[ωB97X-D3(BJ)] gas-phase Rh(CH₂CHCH₂)₃···Al(CH₃)₃ adduct formed prior to ligand exchange to Rh(CH₂CHCH₂)₂(CH₃) and Al(CH₂CHCH₂)(CH₃)₂, multiplicity: singlet: relative entropy at 298 K and 1 bar (vs. separated reactants) = -206.8 J/(mol K), q_Hirshfeld (first reactant fragment) = 0.35 e
[ωB97X-D3(BJ)] intermediate of the gas-phase reaction Hf(CH3O)3Cp + Si(NH2)4 → Hf(CH3O)2(NH2)Cp + Si(NH2)3(OCH3), singlet, with both the old and the new bonds; second reactant: a molecular model of an amino group; surface modeled: silicon nitride: relative entropy at 298 K and 1 bar (vs. separated reactants) = -240.5 J/(mol K), length of the additional Hf-N bond between the two reactants = 2.40 Å, Hf-N Mayer bond order (extra bond between the reactants) = 0.44, q_Hirshfeld (first reactant fragment) = -0.08 e
[ωB97X-D3(BJ)] reactant complex of the gas-phase reaction Ru(C2H5)Cp(CO) + Si(OOH)(OSiH3)3 → RuH(OOSi(OSiH3)3)(C2H5)Cp(CO), singlet; second reactant: a molecular model of a hydroperoxide; surface modeled: silica: relative entropy at 298 K and 1 bar (vs. separated reactants) = -212.0 J/(mol K), q_Hirshfeld (first reactant fragment) = 0.14 e
[ωB97X-D3(BJ)] pre-reaction complex of the gas-phase oxidative addition IrCl₃ + HCl → IrHCl₄, 2S+1 = 3: relative entropy at 298 K and 1 bar (vs. separated reactants) = -135.3 J/(mol K), q_Hirshfeld (first reactant fragment) = -0.28 e, net spin population (α − β) on the first reactant moiety = 1.96
[ωB97X-D3(BJ)] intermediate of the gas-phase ligand exchange Ir(C2H4)2Cp + AlH3 → IrH(C2H4)2 + AlH2Cp, on the singlet surface, new bonds made with the old ones still present: relative entropy at 298 K and 1 bar (vs. separated reactants) = -168.5 J/(mol K), length of the additional Ir-Al bond between the two reactants = 2.42 Å, Ir-Al Mayer bond order (extra bond between the reactants) = 0.60, length of the additional Ir-H bond between the two reactants = 1.71 Å, Ir-H Mayer bond order (extra bond between the reactants) = 0.48, q_Hirshfeld (first reactant fragment) = -0.17 e
[ωB97X-D3(BJ)] complex of Rh(SiH₃)Cl₂ with SiH₃Cl resulting from gas-phase silyl group transfer between RhCl₃ and Si₂H₆, multiplicity: singlet (remark: a ground state's spin is unsure): relative entropy at 298 K and 1 bar (vs. separated reactants) = -180.3 J/(mol K)
[ωB97X-D3(BJ)] product-side complex on the gas-phase pathway from Al(CH₃)₃ + SiCl(OSiH₃)₃ to Al(CH₃)₂Cl + Si(CH₃)(OSiH₃)₃, singlet; second reactant: a molecular model of a chloride; surface modeled: silica: relative entropy at 298 K and 1 bar (vs. separated reactants) = -219.8 J/(mol K), length of the additional Al-O bond between the two reactants = 1.97 Å, Al-O Mayer bond order (extra bond between the reactants) = 0.46, q_Hirshfeld (first reactant fragment) = 0.00 e
[ωB97X-D3(BJ)] the reactant complex of the gas-phase reaction MoH2Cp2 + cyclo[OSiH2OSiH2OSiH2OSiH2] → MoH(OSiH2OSiH2OSiH2OSiH3)Cp2, singlet; second reactant: a molecular model of a siloxane ring of four Si; surface modeled: silica: relative entropy at 298 K and 1 bar (vs. separated reactants) = -177.6 J/(mol K), q_Hirshfeld (first reactant fragment) = 0.04 e
[ωB97X-D3(BJ)] exit-channel complex of the protolysis Ir(CH₂CHCH₂)(CO)₃(g) + HCl(g) → IrCl(CO)₃(g) + CH₃CHCH₂(g), multiplicity: singlet: relative entropy at 298 K and 1 bar (vs. separated reactants) = -137.3 J/(mol K), q_Hirshfeld (first reactant fragment) = 0.24 e
[ωB97X-D3(BJ)] reactant complex of the gas-phase reaction HfCpCl3 + Si(OOH)(OSiH3)3 → Hf(OOSi(OSiH3)3)Cl3 + CpH, singlet; second reactant: a molecular model of a hydroperoxide; surface modeled: silica: relative entropy at 298 K and 1 bar (vs. separated reactants) = -250.2 J/(mol K), length of the additional Hf-O bond between the two reactants = 2.33 Å, Hf-O Mayer bond order (extra bond between the reactants) = 0.28, length of the additional Hf-H bond between the two reactants = 2.45 Å, Hf-H Mayer bond order (extra bond between the reactants) = 0.14, q_Hirshfeld (first reactant fragment) = -0.08 e
[ωB97X-D3(BJ)] the reactant complex of the gas-phase ligand exchange WO2Cl2 + SiH3N(CH3)2 → WO2(N(CH3)2)Cl + SiH3Cl, singlet: relative entropy at 298 K and 1 bar (vs. separated reactants) = -198.0 J/(mol K), q_Hirshfeld (first reactant fragment) = -0.25 e
[ωB97X-D3(BJ)] intermediate of the gas-phase ligand exchange Ir(Me-amd)(CO)2 + BH3 → IrH(CO)2 + BH2N(C(CH3)(NCH3))(CH3), singlet, with both the old and the new bonds; Me-amd: N,N'-dimethylacetamidinate: relative entropy at 298 K and 1 bar (vs. separated reactants) = -187.1 J/(mol K), length of the additional Ir-B bond between the two reactants = 2.25 Å, Ir-B Mayer bond order (extra bond between the reactants) = 0.16, length of the additional Ir-H bond between the two reactants = 1.87 Å, Ir-H Mayer bond order (extra bond between the reactants) = 0.28, q_Hirshfeld (first reactant fragment) = 0.16 e